formula, case, functional, Sr-O bond length (6 nearest O atoms) [angstrom], Sr–O bond-stretching force constant (6 nearest O neighbours) [eV/Å²]
bixbyite In2O3, "Sr_In defect, In position of site symmetry S6, defect charge -1", DFT-HSE06, 2.41, 3.4